Formula  System  Method  Remark  Result
Si$_2$N$_2$O (amorphous)  reaction Si-O + HCl → Si-Cl + H-O of one molecule with one Si-O bond, at one 1.6 Å bond picked as typical, with the attacked Si bonded to 3 O and 1 N, and the leaving O to 2 Si at an angle of 145° to the bond  r2SCAN+rVV10  barely checked against measurements; a learned potential made the glass; other bonds change too; probably about 0.2 eV too low, to judge by coupled cluster on molecules; the attacked bond doesn't fully break  transition-state energy (relative to the free gas and the empty glass) 3.22 eV; activation barrier (from the molecule's lowest state beside the bond) 1.23 eV
non-crystalline HfO$_2$ with 6.7 surface OH groups per square nanometer  reaction [C6H6N]* + HfCl4 → Cl* + [C6H6N]HfCl3 at a full inhibitor layer of aniline (bound by aniline + OH* → C6H6N* + H2O; 4.2 per nm²), less one molecule per cell,, 1.19 nm² cell  r2SCAN+rVV10  not checked against measurements; from a constrained structure, not a true saddle; one patch of a glass that a learned potential made; the products lie above the transition state  transition-state energy (relative to the separated reactants) -0.19 eV
clean (110) surface of molybdenum  reaction MoCp2H2 → MoH(C5H5)2* + H* (MoCp2H2 = bis(cyclopentadienyl)dihydridomolybdenum), 1.12 nm² cell  rev-vdW-DF2//r2SCAN+rVV10  r2SCAN+rVV10 missed its lab check on barriers; a lower path may exist; the saddle may be that of another motion  transition-state energy (relative to the separated reactants) -2.91 eV
clean (0001) surface of ruthenium  reaction Hf(OtBu)4 → C16H35HfO4* + H* (by C-H scission; Hf(OtBu)4 = tetrakis(tert-butoxo)hafnium) at a full inhibitor layer of aniline (bound by aniline → C6H6N* + ½ H2; 1.9 per nm²), 1.57 nm² cell  rev-vdW-DF2//r2SCAN+rVV10  not checked against measurements  transition-state energy (relative to the separated reactants) 0.14 eV; activation barrier (from the adsorbed state) 1.06 eV; shift of the transition-state energy by the inhibitor (inhibited less uninhibited surface, each at its best site) 1.69 eV; reaction energy (from the separated reactants to the adsorbed products) -0.36 eV
non-crystalline SiO$_2$ with 4.1 surface OH groups per square nanometer  reaction [C8H11O2Si]* + Mo(CO)6 → [C8H11O2Si]Mo(CO)5* + CO at a full inhibitor layer of trimethoxy(phenyl)silane (bound by SiPh(OMe)3 + H* → SiC8H11O2* + CH4O; 2.1 per nm²), 1.45 nm² cell  ωB97M-V//r2SCAN+rVV10  not checked against measurements; one patch of a glass that a learned potential made; the slab has a lower form  transition-state energy (relative to the separated reactants) 0.52 eV; activation barrier (from the adsorbed state) 1.18 eV; reaction energy (from the separated reactants to the adsorbed products) -0.04 eV; reaction energy (from the separated reactants to the separated products) 0.21 eV
clean (111) surface of copper  reaction Hf(OtBu)4 → C16H35HfO4* + H* (by C-H scission; Hf(OtBu)4 = tetrakis(tert-butoxo)hafnium) at a full inhibitor layer of acetylacetone (enol) (bound by Hacac → C5H7O2* + ½ H2; 2.7 per nm²), 1.48 nm² cell  rev-vdW-DF2//r2SCAN+rVV10  not checked against measurements; the inhibitors move aside, over an unknown barrier  transition-state energy (relative to the separated reactants) 1.06 eV; activation barrier (from the adsorbed state) 1.58 eV; shift of the transition-state energy by the inhibitor (inhibited less uninhibited surface, each at its best site) 0.59 eV; reaction energy (from the separated reactants to the adsorbed products) 0.24 eV
amorphous Al2O3 with 7.2 OH per nm²  reaction O-H* + AlMe2(OiPr) → O-AlMe(OiPr)* + CH4 (AlMe2(OiPr) = isopropoxodimethylaluminium) at a full inhibitor layer of (dimethylamino)trimethylsilane (bound by SiMe3(NMe2) + H* → SiC3H9* + C2H7N; 2.7 per nm²), less one molecule per cell,, 1.11 nm² cell  optB88-vdW//r2SCAN+rVV10  not checked against measurements; one patch of a glass that a learned potential made; the slab has a lower form  transition-state energy (relative to the separated reactants) -1.82 eV; activation barrier (from the adsorbed state) 0.71 eV; shift of the transition-state energy by the inhibitor (inhibited less uninhibited surface, each at its best site) 0.00 eV; reaction energy (from the separated reactants to the adsorbed products) -2.78 eV; reaction energy (from the separated reactants to the separated products) -3.71 eV
clean (110) surface of tungsten  reaction Mo(NtBu)2(NMe2)2 → Mo(NtBu)2(NMe2)* + NMe2* (Mo(NtBu)2(NMe2)2 = bis(tert-butylimido)bis(dimethylamido)molybdenum) at a full inhibitor layer of aniline (bound by aniline → C6H6N* + ½ H2; 2.0 per nm²), 1.48 nm² cell  r2SCAN+rVV10  not checked against measurements; an unconfirmed saddle  transition-state energy (relative to the separated reactants) -0.04 eV; activation barrier (from the adsorbed state) 1.12 eV; shift of the transition-state energy by the inhibitor (inhibited less uninhibited surface, each at its best site) 5.40 eV
amorphous Si3N4 with 4.3 NH2 and 4.3 NH per nm²  reaction Mo(CO)6 → MoC6O6(NH2)* (in which the surface's Si-N bond parts, with what it took from the surface in brackets) at a full inhibitor layer of pivalic acid (bound by tBuCOOH + NH2* → C5H9O2* + NH3; 3.4 per nm²), less one molecule per cell,, 1.16 nm² cell  r2SCAN+rVV10  not checked against measurements; its edge-sharing tetrahedra may be unusually reactive; one patch of a glass that a learned potential made; the slab has a lower form  transition-state energy (relative to the separated reactants) 1.79 eV; activation barrier (from the adsorbed state) 2.37 eV; shift of the transition-state energy by the inhibitor (inhibited less uninhibited surface, each at its best site) 0.79 eV; reaction energy (from the separated reactants to the adsorbed products) 0.52 eV
clean (0001) surface of cobalt  reaction Ru(EtCp)2 → C14H17Ru* + H* (by C-H scission; Ru(EtCp)2 = bis(ethylcyclopentadienyl)ruthenium) at a full inhibitor layer of ethanol (bound by EtOH → C2H5O* + ½ H2; 5.4 per nm²), 1.47 nm² cell  optB88-vdW//r2SCAN+rVV10  not checked against measurements; an unconfirmed saddle; the inhibitors move aside, over an unknown barrier  transition-state energy (relative to the separated reactants) 1.95 eV; activation barrier (from the adsorbed state) 2.74 eV; shift of the transition-state energy by the inhibitor (inhibited less uninhibited surface, each at its best site) 2.40 eV
hydroxylated m-ZrO$_2$($\bar{1}$11), bridging OH coverage 4.5 nm⁻²  reaction O-H* + HfCl4 → O-HfCl3* + HCl at a full inhibitor layer of bis(dimethylamino)dimethylsilane (bound by SiMe2(NMe2)2 + H* → SiC4H12N* + C2H7N; 2.3 per nm²), less one molecule per cell,, 1.33 nm² cell  ωB97M-V//r2SCAN+rVV10  not checked against measurements  transition-state energy (relative to the separated reactants) -2.28 eV; activation barrier (from the adsorbed state) 1.29 eV; shift of the transition-state energy by the inhibitor (inhibited less uninhibited surface, each at its best site) 0.13 eV; reaction energy (from the separated reactants to the adsorbed products) -2.68 eV; reaction energy (from the separated reactants to the separated products) -2.36 eV
non-crystalline Ta$_2$O$_5$ with 4.7 surface OH groups per square nanometer  reaction [C5H7O2]* + Ru(tmm)(CO)3 → [C5H7O2]Ru(tmm)(CO)2* + CO (Ru(tmm)(CO)3 = tricarbonyl(trimethylenemethane)ruthenium) at a full inhibitor layer of acetylacetone (enol) (bound by Hacac + OH* → C5H7O2* + H2O; 3.1 per nm²), 1.27 nm² cell  ωB97M-V//r2SCAN+rVV10  not checked against measurements; an unconfirmed saddle; one patch of a glass that a learned potential made; the slab has a lower form  transition-state energy (relative to the separated reactants) 1.49 eV; activation barrier (from the adsorbed state) 2.26 eV
clean (100)-oriented TiN surface  reaction Ru(dmbd)(CO)3 → Ru(CO)3* + dmbd* (Ru(dmbd)(CO)3 = tricarbonyl(2,3-dimethylbutadiene)ruthenium) at a full inhibitor layer of butanal (bound by butanal → C4H7O* + ½ H2; 5.6 per nm²), less one molecule per cell,, 1.78 nm² cell  r2SCAN+rVV10  not checked against measurements; from a constrained structure, not a true saddle; the inhibitors move aside, over an unknown barrier  transition-state energy (relative to the separated reactants) 3.57 eV; shift of the transition-state energy by the inhibitor (inhibited less uninhibited surface, each at its best site) 4.63 eV
OSG network (SiCOH) of composition Si$_{27}$C$_{18}$O$_{45}$H$_{54}$ with 1.5 silicon atoms per CH3 group  reaction Si-O + HF → Si-F + H-O of one molecule with one Si-O bond, at one 1.64 Å bond picked for a low transition state, with the attacked Si bonded to 3 O and 1 C, and the leaving O to 2 Si at an angle of 127° to the bond  r2SCAN on r2SCAN+rVV10 geometries  barely checked against measurements; the glass is a bond-switching model; probably about 0.2 eV too low, to judge by coupled cluster on molecules  transition-state energy (relative to the free gas and the empty glass) 0.71 eV; activation barrier (from the molecule's lowest state beside the bond) 1.04 eV
borophosphosilicate glass with three B and two P to 14 Si (modelled as Si28B6P4O75)  reaction Si-O + HF → Si-F + H-O of one molecule with one Si-O bond, at one 1.61 Å bond picked as typical, with the attacked Si bonded to 4 O, and the leaving O to 2 Si at an angle of 150° to the bond  rev-vdW-DF2 on r2SCAN+rVV10 geometries  barely checked against measurements; the glass is a bond-switching model; probably about 0.2 eV too low, to judge by coupled cluster on molecules  transition-state energy (relative to the free gas and the empty glass) 1.04 eV; activation barrier (from the molecule's lowest state beside the bond) 1.42 eV
a-SiOC (9 at.% C, H-free, Si$_{42}$C$_{10}$O$_{64}$ supercell)  reaction Si-C + NH3 → Si-NH2 + H-C of one molecule with one Si-C bond, at one 1.97 Å bond picked as typical, with the attacked Si bonded to 3 O and 1 C, and the leaving C to 4 Si at angles of 100°, 110° and 111° to the bond  r2SCAN on r2SCAN+rVV10 geometries  barely checked against measurements; the glass is a bond-switching model; probably about 0.2 eV too low, to judge by coupled cluster on molecules  transition-state energy (relative to the free gas and the empty glass) 3.59 eV